Q: What does r2SCAN+rVV10 give for Ba2Ag3InSb4 in P-4m2, No. 115?
A: The states at Fermi level with spin-orbit coupling is 0.22 per eV per atom.

Task: estimate the r2SCAN shifted to the HSE06 gap + SOC result for CsUO3F in P2_1/m, No. 11.
Answer: refractive index at long wavelengths 1.83, electronic permittivity 3.34, refractive index at 589 nm 1.88, birefringence at long wavelengths 0.119, birefringence at 589 nm 0.116 and Abbe number 21

Q: What does r2SCAN give for Ta5GaP2 in I4/mcm, No. 140?
A: The absorption of a small sphere in water (400 to 700 nm) is 14 μm²/μm³ and the absorption of a small sphere in water (700 to 1350 nm) is 5.1 μm²/μm³.

Task: estimate the r2SCAN+rVV10 result for Tm2GeAt2 in P-3m1, No. 164.
Answer: electron mass (in the ab plane) 0.24 m_e and electron mass (along c) 1.7 m_e